Calculated properties

gaseous Co(acac)2, acac: acetylacetonato by ωB97M(2)//PBE0-D3(BJ) -> energy of the doublet relative to the quartet 10.4 kJ/mol
gaseous Co(iPr-amd)2, iPr-amd: N,N'-diisopropylacetamidinate by r2SCAN-D4//PBE0-D3(BJ) -> energy of the doublet relative to the quartet 37.5 kJ/mol
gaseous Co(HCOO)Cp by PW6B95-D3(BJ)//ωB97X-D3(BJ) -> energy of the doublet relative to the quartet 29.0 kJ/mol
gaseous Co(NH2NH)Cl by PBE0-D3(BJ)//ωB97X-D3(BJ) -> energy of the doublet relative to the quartet 40.7 kJ/mol
gaseous Co(acnac)2, acnac: 4-methylamino-3-penten-2-onato by PBE0-D3(BJ) (remark: a ground state's spin is unsure) -> energy of the doublet relative to the quartet 48.2 kJ/mol
gaseous Co(Me-amd)2, Me-amd: N,N'-dimethylacetamidinate by PBE0-D3(BJ) (remark: a ground state's spin is unsure) -> energy of the doublet relative to the quartet 25.1 kJ/mol
gaseous Ir(C2H5)F5 by PW6B95-D3(BJ)//ωB97X-D3(BJ) (remark: strong spin-orbit coupling is left out) -> energy of the doublet relative to the quartet 8.6 kJ/mol
gaseous Co(OSi(OH)3)Cp by PBE0-D3(BJ)//ωB97X-D3(BJ) -> energy of the doublet relative to the quartet 33.9 kJ/mol
gaseous RuF3 by PBE0-D3(BJ) -> energy of the doublet relative to the quartet 48.3 kJ/mol
gaseous Co(SiH2Cl)Cl by r2SCAN-D4//ωB97X-D3(BJ) -> energy of the doublet relative to the quartet 0.8 kJ/mol
gaseous Mo(Me-amd)3, Me-amd: N,N'-dimethylacetamidinato by ωB97M-V//PBE0-D3(BJ) -> energy of the doublet relative to the quartet 60.5 kJ/mol
gaseous Co(OSi(NH2)3)Cp by PW6B95-D3(BJ)//ωB97X-D3(BJ) (remark: a ground state's spin is unsure) -> energy of the doublet relative to the quartet 9.4 kJ/mol
gaseous Co(iPr-fmd)2, iPr-fmd: N,N'-diisopropylformamidinato by ωB97M(2)//PBE0-D3(BJ) -> energy of the doublet relative to the quartet -0.8 kJ/mol
gaseous Ir(HCOO)F5 by PW6B95-D3(BJ)//ωB97X-D3(BJ) (remark: the doublet is spin-contaminated, so the true gap may be twice this; strong spin-orbit coupling is left out) -> energy of the doublet relative to the quartet 14.8 kJ/mol
gaseous IrCl4 by ωB97M(2)//PBE0-D3(BJ) (remark: a ground state's spin is unsure) -> energy of the doublet relative to the quartet 13.7 kJ/mol
gaseous ReI4 by ωB97M-V//PBE0-D3(BJ) (remark: a ground state's spin is unsure) -> energy of the doublet relative to the quartet 17.9 kJ/mol